With DFT-r2SCAN, we obtain for SrPd2Zn (C2/m) a lattice constant a of 9.838 Å, a lattice constant b of 5.680 Å and a lattice constant c of 8.883 Å.
With DFT-r2SCAN, we obtain for a neutral Hf-on-Au antisite in HfNbAu (P4/nmm) (24-atom cell) a density of states within about 0.4 eV of the Fermi level of 0.802 states/eV per atom.
With AM05, we obtain for the ordered In0.6Al0.4P0.6Sb0.4(11-20) surface (R3m, rhombohedral) (4.2-Å-thick slab) an ionization potential of 5.16 eV.
With DFT-r2SCAN, we obtain for the (100) surface of MgLaSn (I4/mmm) (4.5 Å film) a density of states within about 0.2 eV of the Fermi level of 0.681 states/eV per atom.
With DFT-HSE06, we obtain for In incorporated on the Mg sublattice (next to 4 Mg and 12 Zn) in intermetallic Mg3TiZn8 (P3m1, trigonal) (1 in every 9 substituted) a density of states within about 0.4 eV of the Fermi level of 0.358 states/eV per atom.
With rMGGAC, we obtain for a neutral vacant Br site in lithium mercury bromide Li2HgBr4 (P-42m, tetragonal) (simulation box of 28 atoms) a net spin moment of the cell of 1 μB and a largest spin moment on one atom of 0.352 μB.
Calculations on Mg2Sc3Pt3 (P63/mcm) with DFT-PBEsol yield a density of states within about 0.4 eV of the Fermi level of 0.701 states/eV per atom.
With PET-MAD-S 1.6 (machine-learned potential), we obtain for Ir4BiSb3Se4 (R3, rhombohedral) an energy of formation of -0.48 eV per atom.